First-principles data

According to DFT-LDA, β-AgBiSe2 has a heat of formation of -0.22 eV per atom. When AgBiSe2 (P-3m1) is measured, the formation enthalpy is -94.1 kJ/mol (298 K, EMF). According to BLYP, the thorium hafnium oxide ThHf2O6 in P-31m, trigonal has a calculated VBM–CBM gap of 4.63 eV. At the MACE-MPA-0 (machine-learned potential) level, NaLiCr2F8 in Immm (+2.4% biaxial strain in the (100) plane) shows a volume per atom of 13.3 Å³ per atom. At the GGA-PBEsol level, an isolated sheet of tantalum selenide TaSe2 (isotropic in-plane strain of +1%) (remark: without LO-TO splitting) shows a top zone-centre optical mode of 255 cm-1.